{"formula": "InGaZnO4 (amorphous, low density, 5.24 g/cm³)", "case": "metal with the most spin at an O vacancy holding one H (charge 0; with one electron trapped on metals)", "xc": "HSE06 on r2SCAN geometries", "remark": "not checked against measurements; a learned potential made the glass; this method's Ga and In couplings were 30 to 70% too small in two measured radicals; the isotropic part lacks core polarization; such forms are almost never the stable ones; some sites may ionize in a larger cell; some sites aren't minima in HSE06; some sites have a separate and much higher structure than the next lower charge's", "average Fermi contact coupling A_iso of ⁶⁹Ga over the 12 sites where that is Ga [MHz]": 1872, "minimum ⁶⁹Ga A_iso over 12 sites where that is Ga [MHz]": 911, "highest isotropic ⁶⁹Ga hyperfine coupling constant among 12 sites where that is Ga [MHz]": 4183, "A_iso of ⁶⁹Ga, 1σ scatter over 12 sites where that is Ga [MHz]": 1043}